[RPBE//rev-vdW-DF2] (CH₃)₃CN ligand loss, Mo((CH₃)₃CN)2(N(CH₃)₂)2* → Mo((CH₃)₃CN)(N(CH₃)₂)2* + (CH₃)₃CN*, on the (110) surface of molybdenum carrying 5.7 preadsorbed CH₃ per nm², 1.75 nm² cell (remark: getting through the layer probably has a higher barrier; it binds differently on the clean surface): energy of the transition state less that on the clean surface, both relative to the gas = 5.24 eV
[rev-vdW-DF2] reaction Ru(cymene)(chd)* + O* → Ru(chd)* + cyclo[C(CH(CH3)2)CH(O)CHC(CH3)CHCH]* on Ru(0001) precovered with 5.0 O per nm², 1.59 nm² cell, chd: 1,3-cyclohexadiene, cymene: p-cymene (remark: this method missed its lab check on clean surfaces' barriers; only an estimate, as no saddle converged; the clean surface's cell may differ in width; the clean surface's value is doubtful): energy of the transition state less that on the clean surface, both relative to the gas = 0.99 eV
[RPBE//rev-vdW-DF2] bond-breaking step HCOOH* → HCO* + OH* on Ir(211) with a pre-adsorbed (Cp) layer of 1.6 nm⁻², 1.82 nm² cell (remark: the clean surface's cell may differ in width): energy of the transition state less that on the clean surface, both relative to the gas = 0.08 eV
[optB88-vdW//rev-vdW-DF2] reaction NiCp(NO)* → Ni(cyclo[CCHCHCHCH])(NO)* + H* on Ni/Si-terminated NiSi(111) precovered with 1.9 (Cp) per nm², 1.54 nm² cell (remark: the same calculation in rev-vdW-DF2 missed its lab check on clean surfaces' barriers; the clean surface's cell may differ in width): energy of the transition state less that on the clean surface, both relative to the gas = -0.22 eV